Computed values

We ran HISS on a substitutional Se at the N dangling-bond site (two Si neighbours) close to the Si3N4/Al0.25Ga0.75N polar-face interfaces (1.8 Å into the amorphous Si3N4 from interface 2, the N face, (000-1), of Al0.25Ga0.75N against Si3N4) (remark: one site in one model; shallow levels aren't counted) and found that its stable charge state at the VBM of Al0.25Ga0.75N is 2 e and its stable charge state for the Fermi level at the Al0.25Ga0.75N conduction band minimum is 0.00 e.